Computed values

We ran HSEsol on Va_Pt× in platinum dibismuthide [P3̄m1, #164] (27-atom cell) and found that its density of states N(E) averaged over approximately E_F ± 0.4 eV is 0.489 states/eV per atom.
We ran PBEsol on Pb_Ga in Zn₃GaO₄ [I4̄2m, #121] (1 in 4) and found that its density of states N(E) averaged over approximately E_F ± 0.4 eV is 0.091 states/eV per atom.
We ran r2SCAN on Oᵢ× in Lu₅Tl₃ [P6₃/mcm, #193] (32-atom cell) and found that its density of states N(E) averaged over approximately E_F ± 0.4 eV is 0.738 states/eV per atom.
We ran TM on Hf₃B₂Bi [P6₃/mmc, #194] (remark: doubtful) and found that its density of states N(E) averaged over approximately E_F ± 0.4 eV is 0.412 states/eV per atom.
We ran LDA on Pd₃In₇ [Im3̄m, #229] and found that its density of states N(E) averaged over approximately E_F ± 0.4 eV is 0.235 states/eV per atom.
When Ir substituting for Pt (site 4 of 4) in Pt9CuSn2 [P4/mmm] (1 in 18) is calculated with r2SCAN, the density of states N(E) averaged over approximately E_F ± 0.4 eV is 0.724 states/eV per atom.
When Pt₂Pd₇ [P3̄1m, #162] is calculated with HSE06, the density of states N(E) averaged over approximately E_F ± 0.4 eV is 1.257 states/eV per atom.
When 1T-zirconium ditelluride is calculated with HSE06, the density of states N(E) averaged over approximately E_F ± 0.4 eV is 0.161 states/eV per atom.